Simulation summary

Compound & Symmetry & System & Functional & Remark & Result \\
\hline
gas-phase ion-pair formation e⁻ + SiMe3Cl → SiMe2Cl⁺ + CH3⁻ + e⁻ & - & - & r2SCAN-D4//ωB97X-D3(BJ) & not checked against measurements & thermochemical reaction threshold ΔE(0 K) 10.57 eV \\
gas-phase ligand exchange Rh(cod)Cp + AlH3 → RhH(cod) + AlH2Cp & - & cod: 1,5-cyclooctadiene & r2SCAN-D4//ωB97X-D3(BJ) & not checked against measurements; one step's saddle wasn't found in DFT & ΔH$_{TS}$ (298 K, singlet, step 1 of 2, vs. separated reactants) -3.4 kJ/mol \\
decomposition of adsorbed SiCl$_{2}$N(C(CH$_{3}$)(NCH(CH$_{3}$)$_{2}$))(CH(CH$_{3}$)$_{2}$) to adsorbed N,N'-diisopropylacetamidinate and adsorbed SiCl$_{2}$ on the silicon-terminated (111) surface of NiSi$_{2}$ & - & iPr-amd: N,N'-diisopropylacetamidinate & harmonic transition-state theory on rev-vdW-DF2 & this method missed its lab check on barriers & log10(k$_{f}$/s⁻¹) at 200 °C 3.8; log10(k$_{f}$/s⁻¹) at 300 °C 5.4; log10(k$_{f}$/s⁻¹) at 400 °C 6.5; log₁₀(k_−1/s⁻¹), reverse step, per site with θ = 1 for each reacting adsorbate, T = 300 °C 3.9 \\
H/Ru(0001) (θ = 1 ML, fcc hollows) & - & reaction MoCl5 → MoCl4* + Cl*, 1.01 nm² cell & RPBE//r2SCAN+rVV10 & not checked against measurements & reaction energy to the adsorbed products relative to the separated reactants (annealed surface) 0.58 eV \\
tetragonal Ga$_{2}$Hf & I4$_{1}$/amd, no. 141 & r2SCAN structure & r2SCAN+SOC & - & ρ₀λ product along a (constant mean free path approximation) 16.1 ×10⁻¹⁶ Ω m²; ρλ along the c axis at constant λ 29.5 ×10⁻¹⁶ Ω m²; ρλ (constant λ, from direction-averaged σ) 19.0 ×10⁻¹⁶ Ω m² \\
In-Ga-O in the amorphous phase (In:Ga at. ratio 2:1) & - & In atom (bonded to 6 O; 3.96 Å from the defect) at an O vacancy holding one H (charge +1; as H on metal; the missing O was bonded to 2 In and 1 Ga; nearest metals Ga at 1.9 Å, In at 2.0 Å, In at 2.1 Å, Ga at 3.4 Å and In at 3.6 Å) & DFT-r2SCAN & not checked against measurements; a learned potential made the glass; without the cell's charged background, about 0.2 eV higher per unit of positive charge; with the core hole its sign may differ & initial-state In 1s binding energy relative to the average for indium in the defect-free film 0.14 eV; initial-state indium 1s core-electron binding energy minus that of the same atom without the defect 0.12 eV \\
amorphous mixed oxide of indium, gallium and zinc in the atomic proportions 3:2:1 & - & In atom (with a share of the trapped electrons; neighbours O at 2.10, 2.25, 2.27 and 2.29 Å; nearest metal Ga at 2.88 Å; 1.88 Å from the defect) at an O vacancy (charge 0; the missing O was bonded to 2 In and 2 Ga; nearest metals In at 1.9 Å, Ga at 2.2 Å, In at 2.3 Å, Ga at 2.4 Å and In at 2.9 Å) & DFT-r2SCAN & a learned potential made the glass & change in atomic-sphere s occupancy Δn$_{s}$ (same atom, with the defect minus without) 0.20 \\
second transition state in the aqueous cleavage of the Si-N bond of Si(NH2)2-NH in the ring Si(NH2)2NH(SiH2NH) (a cluster model of silicon nitride) by water & - & 3 further explicit waters, in pure water, associative path; at this point: H transfer & ωB97M-V/SMD//B3LYP-D4 & - & Wiberg bond order between the central Si and the leaving N 0.48; IAO charge on the central Si atom 1.72 e; net atomic charge of the leaving N from IAO population analysis -1.06 e \\
rhombohedral GaInZnO$_{4}$ & R3m, no. 160 & Si$_\text{Ga}$ defect, ordered model, charge +1, no free-carrier scattering, averaged over directions & HSE06 (partly with r2SCAN force constants) + T-matrix and Boltzmann transport & the same calculation in r2SCAN missed its lab check on dopants that give free carriers; the defect's scattering is probably a little low; the real, disordered material conducts heat much less well & κ$_{L}$ at 300 K with 1 × 10¹⁷ defects/cm³ 25.4 W m⁻¹ K⁻¹; lattice thermal conductivity κ$_{L}$ (300 K, 1e18 defects/cm³) 25.4 W m⁻¹ K⁻¹; lattice thermal conductivity at 300 K for a defect concentration of 1 × 10¹⁹ cm⁻³ 25.2 W m⁻¹ K⁻¹; κ$_{ph}$ (T = 300 K, N$_{def}$ = 1 × 10²⁰ cm⁻³) 24.0 W m⁻¹ K⁻¹; phonon thermal conductivity at 300 K and a defect density of 1 × 10²¹ cm⁻³ 18.4 W m⁻¹ K⁻¹ \\
4H-SiC & - & V$_\text{Si}$-Ti$_\text{Si}$ pair, 4H polytype, charge -3, spin 1/2, on the hexagonal site of Si and the quasi-cubic site of Si, about C1 symmetry, nucleus: C with 4 Si at 1.88 to 1.91 Å, 2.91 Å from the atom with the most spin & r2SCAN on HSE06 geometries & in a test radical the isotropic part was over 25% off the all-electron value & isotropic ¹³C hyperfine coupling constant 18.1 MHz; dipolar part of the ¹³C hyperfine interaction, (A∥ − A$_{iso}$)/2 5.60 MHz \\
clean h-La$_{2}$O$_{3}$(0001) & - & reaction La* + TiCl4(g) → [1 Ti in La's place, with 1 Cl adsorbed]* + LaCl3(g) at a top La atom (originally bonded to 6 O), 1.20 nm² cell & r2SCAN+rVV10 & not checked against measurements & conversion reaction energy -0.64 eV \\
gaseous SnH3Me & - & name: trihydrido(methyl)tin & B2GP-PLYP-D3(BJ)//ωB97X-D3(BJ) & not checked against measurements; the ion is at best metastable & electron affinity E(optimized neutral) − E(optimized anion) -0.69 eV; anion VDE 0.82 eV \\
ferroelectric orthorhombic (Pca2_1) HfO$_{2}$ with 3.12% uncompensated oxygen vacancies (per O site) & - & (001) film at 0% biaxial strain, Hf32O62 cell, single domain, axis 1 the long one and 3 along the polarization as counted from fluorite & DFT (LDA) & not checked against measurements & piezoelectric tensor component e$_{33}$ -1.76 C/m²; piezoelectric tensor component e$_{31}$ -1.15 C/m²; piezoelectric tensor component e$_{32}$ -1.35 C/m²; piezoelectric tensor component e$_{15}$ -0.12 C/m²; piezoelectric tensor component e$_{24}$ 0.73 C/m² \\
an isolated pair of neutral Mg and Br atoms & - & lowest electronic state found, classical scattering by the repulsive part of the potential, Mg striking Br at rest, by laboratory energy & scalar-relativistic r2SCAN & not checked against measurements & elastic stopping cross section at 130 eV 156 eV Å² \\
RP Sr$_{5}$Ti$_{4}$O$_{13}$ & - & (001) film at -3% biaxial strain, space group Ccce & HSE06 on r2SCAN+rVV10 geometries & not checked against measurements & calculated band gap E$_{g}$ 3.7 eV \\
gaseous VI4 & - & name: vanadium tetraiodide & ωB97X-D3(BJ) & - & distance between the central V atom and a coordinating I atom 2.451 Å; narrowest I–V–I angle 108 deg; ∠(I–V–I)_max 110 deg \\